When Hf on Si's site in alpha-Si3N4 (P31c) (on the 6c site with 4 N neighbours at a mean 1.74 Å) is calculated with r²SCAN with HSE06 band edges (remark: spin-orbit coupling matters here, and is left out; less sure for a partly filled d or f shell; the carriers may be the host's own; a charge may not be stable; the host's gap may be too narrow), the (1−/2−) charge transition level above the VBM is 5.65 eV and the (1−/2−) charge transition level below the CBM is 0.48 eV.

When an Ir interstitial (Ir_i) in monoclinic HfO2 (P2_1/c) (net spin 1 μB at charge 0 and 0 μB at charge -1, in a metastable form at charge 0) is calculated with HISS (remark: one charge is never the lowest (negative U); this method missed its lab check), the (0/1−) charge transition level above the VBM is 4.17 eV and the (0/1−) charge transition level below the CBM is 2.41 eV.

When a vacancy of Ga in wurtzite GaN (P63mc) (net spin 1 μB at charge -2 and 0 μB at charge -3) is calculated with DD-r²SCAN, the (2−/3−) charge transition level above the VBM is 2.50 eV and the (2−/3−) charge transition level below the CBM is 1.19 eV.

When a Zn-on-Al substitution (ZnAl) in InAl7N8 (Cm) (an ordered alloy, on the 4b site with 4 N neighbours at a mean 1.90 Å) is calculated with DFT-HSE06 (remark: the host's gap may be too narrow; not checked against measurements), the (0/1−) charge transition level above the VBM is 0.89 eV and the (0/1−) charge transition level below the CBM is 3.66 eV.

When the molybdenum vacancy in an isolated 2H-phase MoS2 monolayer stretched biaxially by 2% is calculated with DFT-HSE06 (remark: such values missed their lab check), the (0/1−) charge transition level above the VBM is 0.94 eV, the (0/1−) charge transition level below the CBM is 0.81 eV, the ε(0/-1) vs. vacuum is -5.34 eV, the (1−/2−) charge transition level above the VBM is 1.94 eV, the (1−/2−) charge transition level below the CBM is -0.18 eV and the ε(-1/-2) vs. vacuum is -4.34 eV.

When Zn replacing one Sn atom in isolated 1L puckered SnS is calculated with r²SCAN+rVV10 (remark: such values missed their lab check), the (0/2−) charge transition level above the VBM is 1.96 eV, the (0/2−) charge transition level below the CBM is -0.09 eV and the ε(0/-2) vs. vacuum is -2.99 eV.

When a Cr-on-Si substitution (CrSi) in β-SiC (in its lowest form at each charge) is calculated with DFT-HSE06 (remark: not checked against measurements), the (1+/0) charge transition level above the VBM is 0.14 eV, the pressure coefficient of ε(+1/0) − EV is 12 meV/GPa and the pressure derivative of the (+1/0) level depth below the conduction-band minimum is -14 meV/GPa. When SiC (4H, P63mc) is measured, the defect level below the conduction band is 0.74 eV (for Cr, donor).

When a Rh-on-In substitution (RhIn) in zinc-blende InP (F-43m) is calculated with DFT-HSE06 (remark: less sure for a partly filled d or f shell), the (1+/0) charge transition level above the VBM is 0.56 eV, the (1+/0) charge transition level below the CBM is 0.86 eV, the (0/1−) charge transition level above the VBM is 0.90 eV and the (0/1−) charge transition level below the CBM is 0.52 eV. Measurements on InP (F-43m) find a defect level above the valence band of 0.73 eV (for Rh, single acceptor, substitutional on cation site, hole trap, approximate, deep level transient spectroscopy).